Calculated properties

At the r2SCAN level, a manganese-on-titanium substitution in orthorhombic Hf3TiC4 (space group No. 65) (sublattice concentration 1/4) shows a density of electronic states g(E) within roughly 0.4 eV on either side of the Fermi level of 0.129 states/eV per atom, a near-EF spin polarization of 0.72 %, a total magnetic moment per cell of 2.757 μB and a largest atomic spin magnetic moment of 2.901 μB.

At the PBEsol level, orthorhombic SnGe2SiO8 (space group No. 44) shows a static k value of 15.2.

According to PBEsol, a rhombohedral TaSiC2(11-20) slab (space group No. 160) (9.6 Å thin film) has a mean distance to the closest neighbouring atom of 1.905 Å, a film thickness (nucleus to nucleus) of 8.164 Å and a smallest interatomic separation of 1.805 Å.

According to LDA, a hexagonal-diamond germanium(11-20) slab (space group No. 194) (10.0 Å layer with hydrogen surface passivation) has an ionization potential of 4.59 eV.

At the PBEsol level, a (10-10) film of ZnTe (about 7 Å thick, with S for the outermost Te) shows a calculated band gap of 1.79 eV.

At the PBE level, monoclinic In2GaAl2As5 (space group No. 8) shows a heat of formation of -0.35 eV/atom.

At the PBE level, B substituting for C (site 2 of 5) in 15R-SiC (space group R3m) (1 in 20) shows a substitution energy of 2.08 eV.

At the MACE-MPA-0 (machine-learned potential) level, a neutral cesium-site vacancy (site 2 of 2) in hexagonal Cs2Mg2Br3I3 (space group No. 187) (30-atom host supercell, chemical potentials taken from the elemental phases) shows an E_f of 3.13 eV.

At the LDA level, a scheelite-type rubidium pertechnetate(001) slab (space group No. 88) (6.5 Å thin film) (remark: doubtful: it includes the strain energy of another functional's geometry) shows a γ_surf of 0.22 J/m².

At the GFN1-xTB (tight binding) level, tetragonal B2AsN (space group No. 115) shows a calculated band gap of 2.05 eV.

At the r²SCAN+rVV10 level, an orthorhombic HfTiGe2Si2(110) slab (space group No. 22) (8.6 Å thin film) shows a density of electronic states g(E) within roughly 0.2 eV on either side of the Fermi level of 0.533 states/eV per atom.

At the r2SCAN level, a neutral carbon-site vacancy (site 1 of 3) in rhombohedral Ti8C5 (space group No. 166) (26-site supercell, μ_Ti at the Ti-rich limit) shows an E_f of 0.83 eV.

According to PBEsol, a hexagonal ScBC(11-20) slab (space group No. 194) (8.7 Å thin film) has a γ_surf of 2.57 J/m².

At the PBEsol level, an orthorhombic CuAl4(110) slab (space group No. 71) (9.0 Å thin film) shows a γ_surf of 0.94 J/m².

At the MACE-MPA-0 (machine-learned potential) level, Co substituting for Ru in Ru (space group Fm-3m) (1 in 27) shows a substitution energy of 0.36 eV.

At the PBEsol level, a carbon-on-nitrogen substitution (site 1 of 3) in orthorhombic SrSi6N8 (space group No. 44) (doped with 6.25% carbon) shows an a of 7.844 Å, a unit-cell edge length b of 9.403 Å, a c-axis length of 4.829 Å, a mean distance between the dopant and its 2 nearest neighbours of 1.783 Å and a change in cell volume per atom of 0.867 %.